MnTl2BrCl5 (I4mm, no. 107) by PET-OMat-S (machine-learned potential) -> enthalpy of formation -1.14 eV atom⁻¹
YK2SbTe4 (P2/m, no. 10), neutral antisite Y on the Sb sublattice, 32-site supercell by BLYP -> calculated maximum bandgap in the neighbourhood of the Fermi energy 1.613 eV, calculated occupied-unoccupied gap 1.613 eV
BaLaZnNbO6 (P1), neutral O vacancy (site 2 of 6), 40-atom cell, from the pure elements by HSE06 -> formation energy 5.30 eV
BiAuPd2, thin film exposing the (110) face, thickness ≈ 9 Å by LDA (remark: doubtful) -> average DOS within approximately ±0.2 eV of the Fermi level 0.453 states/eV per atom
TlBeCl3 (110) surface (C2/m, no. 12), d_slab = 20.4 Å by r2SCAN -> ionization potential 7.23 eV
Al2Cu2Se2TeS (P1, no. 1) by HSE06 -> calculated electronic band gap 2.18 eV
InCu3Ag2 (P3m1, no. 156), neutral Cu-site vacancy (site 1 of 6), 48-site supercell, all Δμ = 0 relative to the elemental phases by HSE06 (remark: doubtful: it includes the strain energy of another functional's geometry) -> formation energy 0.70 eV
Ruddlesden-Popper Ba2ZrO4 (I4/mmm), Ir substituting for Zr, 1 in 5 by r2SCAN -> net spin magnetic moment per cell 1 μB, largest atomic spin magnetic moment 0.513 μB
Pd3S2 (10-11) surface (R32, no. 155), d_slab = 13.1 Å by r2SCAN+SOC -> electron work function 4.91 eV
Mg2HgTe3 (Cc) by revTPSS (remark: doubtful: it includes the strain energy of another functional's geometry) -> enthalpy of formation -0.63 eV atom⁻¹
K2HSBr (P21/m), Ca substituting for K (7-fold site), 1 in 12 by PBEsol -> average distance from the impurity site to the 7 nearest atoms 2.908 Å, relative change in volume per atom 0.897 %
Zn2SrF6 (010) surface (C2/m, no. 12), d_slab = 4.0 Å by N12 -> calculated lowest direct bandgap 5.276 eV